DFT results

At the PBEsol level, a neutral oxygen vacancy defect (site 4 of 8) in HfZr2GeO8 (space group Pm) (24-atom supercell, elemental reference states) shows a formation energy of 3.55 eV.
According to PBEsol, the (010) surface plane of wolframite-type ScTaO4 (space group P2/c) (11.4 Å thick film) has a surface energy of 0.94 J/m².